First-principles data

formula  symmetry  system  functional  remark  E_f [eV]
AlIn4P2As3  Cm  neutral indium vacancy (site 1 of 4), 30-atom supercell, referenced to the pure elements  DFT-PBEsol  doubtful: this method may have relaxed the cell to another structure than the given one  3.84
Ti5W3Si8  Pmm2  neutral titanium vacancy (site 3 of 3), 32-atom supercell, referenced to the pure elements  DFT-PBEsol  -  2.81
TaIrCo4  F-43m  neutral Co vacancy, 24-atom cell, from the pure elements  DFT-r2SCAN  -  1.28
PtCo2Nb  P4/mmm  neutral cobalt vacancy, 32-atom supercell, referenced to the pure elements  DFT-PBEsol  -  1.85